Within PET-MAD (a learned potential, unrelaxed), Sb substituting for Ge in the amorphous Ti₀.₅₀(Si,Ge)0.50 contact film on Si₀.₅Ge₀.₅ (site 4 with 1 Ti, 3 Ge and 1 Si neighbors, wide sample 8) is found to have a bulk-to-site segregation energy of -1.12 eV. Within HSE06 (VASP, unrelaxed), the P-doped a-Ti₀.₅₀Si₀.₅₀/Si contact (wide-cell sample 1, dopant on Si site 1 in plane 3, with 4 Si neighbors) is found to have a bulk-to-site segregation energy of -0.329 eV and an electron SBH shift of -0.237 eV. a-Ti₀.₅₀(Si,Ge)0.50/Si₀.₅Ge₀.₅ (wide contact sample 3, dopant: S on Ge, plane 5, site 8, NN: 1 Ge, 3 Si) was studied in r2SCAN (VASP, relaxed), where its bulk-to-site segregation energy equals -0.588 eV, its electron SBH shift equals -0.523 eV and its dopant-induced volume change equals 2.63 Å³. Within PET-MAD (a learned potential, unrelaxed), Sn for Si in plane 1 (site 1, with 1 Ti and 4 Si as neighbours) at a contact of amorphous Ti0.50Si0.50 on Si, sample 23 is found to have a bulk-to-site segregation energy of -0.0496 eV. substitutional As on Si site 7, coordinated by 7 Ti, 2 Ge and 1 Si, in the amorphous layer at the Ti₀.₅₀(Si,Ge)0.50/Si₀.₅Ge₀.₅ interface (wide sample 3) was studied in HSE06 + SOC, where its bulk-to-site segregation energy equals -1.20 eV and its electron SBH shift equals -0.00929 eV. Within r2SCAN (VASP, relaxed, spin orbit: False), In substituting for Si in plane 2 (site 1, 4 Si neighbors) at the a-Ti₀.₅₀Si₀.₅₀/Si interface, sample 1 is found to have a bulk-to-site segregation energy of -1.07 eV, an electron SBH shift of 0.247 eV and a dopant-induced volume change of 4.52 Å³. Within HSE06 + SOC, Sb substituting for Si in plane 3 (site 3, 4 Si neighbors) at the a-Co₀.₅₀Si₀.₅₀/Si interface, sample 2 is found to have a bulk-to-site segregation energy of -0.895 eV and an electron SBH shift of -0.734 eV. substitutional As on Si site 7 (6 Ti and 2 Si neighbors) in the film of the amorphous Ti₀.₅₀Si₀.₅₀/Si contact (sample 14) was studied in PET-MAD (a learned potential, unrelaxed), where its bulk-to-site segregation energy equals -0.182 eV. Se for Si in the film (site 15, with 7 Ti and 2 Si as neighbours) at a contact of amorphous Ti0.50Si0.50 on Si, wide sample 5 was studied in PET-MAD (a learned potential, unrelaxed), where its bulk-to-site segregation energy equals -0.454 eV. Within r2SCAN (VASP, relaxed), the B_Si defect with 1 Ge and 3 Si in its coordination shell at site 3 in plane 5 of the Si₀.₅Ge₀.₅/a-Ti₀.₅₀(Si,Ge)0.50 junction (wide sample 3) is found to have a bulk-to-site segregation energy of -0.139 eV, an electron SBH shift of 0.381 eV and a dopant-induced volume change of -11.8 Å³. Ga substituting for Ge in the amorphous Ti₀.₅₀(Si,Ge)0.50 contact film on Si₀.₅Ge₀.₅ (site 15 with 5 Ti, 2 Ge and 2 Si neighbors, wide sample 4) was studied in r2SCAN (VASP, relaxed), where its bulk-to-site segregation energy equals -0.596 eV, its electron SBH shift equals 0.00255 eV and its dopant-induced volume change equals -1.48 Å³. the indium interstitial at site 1 (1 Ti, 5 Ge and 2 Si neighbours) in an amorphous Ti₀.₅₀(Si,Ge)0.50 contact layer on Si₀.₅Ge₀.₅ (sample 15) was studied in r2SCAN (VASP, relaxed, spin orbit: False), where its bulk-to-site segregation energy equals -0.926 eV, its electron SBH shift equals -0.201 eV and its dopant-induced volume change equals 9.26 Å³.